DFT results

Crystal & Case & Functional & Remark & Result \\
\hline
OH-terminated amorphous HfO$_2$ (6.7 OH nm⁻²) & Hf(NO3)4 adsorbed on a full inhibitor layer of aniline (bound by aniline + OH* → C6H6N* + H2O; 4.2 per nm²), simulation cell cross-section 1.19 nm² & transition-state theory on HSE06-D3(BJ)//r2SCAN+rVV10 & not checked against measurements; one patch of a glass that a learned potential made; with estimated vibrations & log10 of the molecular desorption rate constant in s⁻¹ at 150 °C 12.8 \\
TiN (100), bare & reaction MoO2Cl2 → MoO2Cl2* (between the inhibitors) at a full inhibitor layer of 2,2,6,6-tetramethyl-3,5-heptanedione (enol) (bound by Hthd → C11H19O2* + ½ H2; 1.7 per nm²), simulation cell cross-section 1.78 nm² & r2SCAN+rVV10 & not checked against measurements; its electronic state is in doubt & reaction energy before product desorption, relative to the separated reactants -3.92 eV \\
OH-terminated amorphous SiO$_2$ (4.1 OH nm⁻²) & reaction RuCpEt(CO)2 → Ru(C5H5)Et(CO)* + CO (RuCpEt(CO)2 = dicarbonyl(cyclopentadienyl)(ethyl)ruthenium) at a full inhibitor layer of bis(dimethylamino)dimethylsilane (bound by SiMe2(NMe2)2 + H* → SiC4H12N* + C2H7N; 2.1 per nm²), simulation cell cross-section 1.45 nm² & rev-vdW-DF2//r2SCAN+rVV10 & not checked against measurements; one patch of a glass that a learned potential made; the slab has a lower form & reaction energy before product desorption, relative to the separated reactants 2.10 eV; ΔE, separated reactants → separated products 2.24 eV \\